| compound | symmetry | case | theory | remark | result |
|---|---|---|---|---|---|
| tetragonal iridium oxide | P4₂/mnm | point defect Sb_Ir | r2SCAN | - | Bader charge of Sb 3.04 e; magnetic moment of Sb 0 μB; relaxation volume 3.8 Å³; shortest Sb-O distance 1.97 Å |
| gallium nitride | - | Nᵢ-As_N associate, net spin 0 μB at charge +1 and 1 μB at charge 0, in a metastable form at charge +1 | HISS | the pair isn't bound at some charges; such values missed their lab check | emission width at 0 K (electron capture at charge +1) 0.42 eV; emission width at 0 K (hole capture at charge 0) 0.40 eV |
| the gas-phase dissociative electron attachment e⁻ + ScPhCl2 → ScCl2 + Ph⁻ | - | - | PBE0-D3(BJ)//ωB97X-D3(BJ) | not checked against measurements | thermochemical threshold energy at 0 K 2.53 eV |
| GaAlAs2 (P-4m2) with Be on 6.25% of the Ga sites (6.8×10²⁰ cm⁻³) | - | ordered alloy, periodic array of neutral dopants, at the undoped r2SCAN lattice | r2SCAN | not checked against measurements | mean linear lattice strain if the cell were freed -0.264 %; lattice strain along c if the cell were freed -0.218 %; lattice strain perpendicular to c if the cell were freed -0.287 %; linear lattice strain per dopant density -3.86 Å³; calculated change in the band gap from the dopants' lattice strain alone 0.024 eV |
| trigonal diniobium nitride | P-31m | vacancy-mediated Pd diffusion, on Nb's site, paired with a vacancy of Nb | optB86b-vdW on r2SCAN geometries | not checked against measurements | solute-vacancy binding energy (positive if they attract) 0.27 eV |
| Ag interstitial in hydrogenated amorphous silicon nitride (a-SiN:H, 20 at.% H) | - | charge +2, Fermi level at mid-gap, mean over cells' lowest sites | PBEsol on r2SCAN geometries | not checked against measurements; the glass is a bond-switching model; charge or spin leaves the guest in some cells; the glass settled further in some cells; the guest binds to a flaw of the glass in some cells | solution energy (against bulk Ag) 4.05 eV; solution energy (against a free Ag atom) 0.96 eV |
| clean rutile-type GeO₂(110) | - | etch step *OH + *OH → *O + H2O(g) (H2O forming from OH and a neighbouring OH; once the site has reacted with 2 HCl), 1.07 nm² cell | HSE06-D3(BJ)//r2SCAN+rVV10 | not checked against measurements; a better way to the gas may need less; sensitive to the slab's thickness | desorption energy of the gaseous product 1.79 eV |
| monoclinic zirconium dioxide | P2₁/c | point defect Cᵢ, net spin 0 μB at charge 0 and 1 μB at charge -1, in a metastable form at charge 0 | HISS | one charge is never the lowest (negative U); a lower electronic state was found; the host also self-traps holes; such values missed their lab check | vertical emission energy if radiative (hole capture at charge -1) 2.67 eV; vertical photoionization energy (hole release from charge 0) 5.79 eV |
| 1T-SnS₂-monolayer-supported Fe2 cluster | - | lowest form found, including any reaction with the surface | rev-vdW-DF2 | the same calculation in r2SCAN+rVV10 missed its lab check; an atom lies within the surface; it reacts with the surface, and a lower structure may well be missing; its magnetic state differs between methods | binding energy per atom against isolated adatoms (positive if bound) 0.08 eV; energy per atom relative to the bulk metal 0.80 eV; binding energy per atom against free atoms (positive if bound) 4.24 eV |
| the aqueous cleavage of the Si-H bond of Si(SiH3)2(OH)-H (a cluster model of silicon) by OH⁻ | - | 3 further explicit waters, etchant at 1 mol/L, an alternative to the lowest path found, associative path | PBE0-D3(BJ)/SMD//B3LYP-D4 | this method missed its lab check; rough, as a constrained structure stands in for a saddle | Gibbs energy barrier at 25 °C (largest rise from the reactants or any minimum reached first) 51.8 kJ/mol |
| Si-site-doped SiGe (F-43m) with 7.3×10²⁰ V atoms per cm³ (3.12% of that sublattice) | - | ordered alloy, periodic array of neutral dopants, at the undoped r2SCAN lattice, no spin-orbit coupling | HSE06 on r2SCAN geometries | not checked against measurements | number of free holes per dopant 1; calculated band gap of the undoped host 1.091 eV |
| gallium arsenide | - | Hᵢ-As_Ga associate, charge 0, spin 1/2, about C3v symmetry, nucleus: Ga with 4 As at 2.44 to 2.45 Å, 2.45 Å from the atom with the most spin, mean of 6 alike | DD-PBE0 on HSE06 geometries | this charge is never the stable one | net spin on the atom (in its Voronoi cell) 0.007 electrons |